Ag2Si4BiAs5 (space group P1) / DFT-r2SCAN / energy relative to the composition-weighted average of AgSi2As3 and AgSi2Bi3 in their Cc forms: 21.12 meV atom⁻¹